DFT results

* In3GaAs2Sb2 (space group Cm): WC average volume per atom 29.7 A^3/atom
* AlP (space group F-43m), on the lattice of AlAs: PBE0 calculated smallest valence-to-conduction band gap at the same k-point 4.025 eV; vs experiment: unstrained AlP (F-43m): smallest direct gap = 3.6 eV (298 K)